First-principles data

Q: What does LAK ΔSCF on r²SCAN geometries give for a Ga atom (neighbours O at 1.83, 1.85, 1.89 and 1.90 Å; nearest metal Ga at 2.66 Å; 2.74 Å from the defect) at an O vacancy (charge +2; the missing O was bonded to 1 In, 2 Ga and 1 Zn; nearest metals In at 2.4 Å, Ga at 2.5 Å, Zn at 2.5 Å, Ga at 2.7 Å and Ga at 3.3 Å) in low-density non-crystalline InGaZnO4 (mass density 5.53 g/cm³) (remark: not checked against measurements; a learned potential made the glass; without the cell's charged background, about 0.2 eV higher per unit of positive charge)?
A: The Ga 2p XPS binding energy shift vs. the mean over Ga atoms in the defect-free film is 0.41 eV.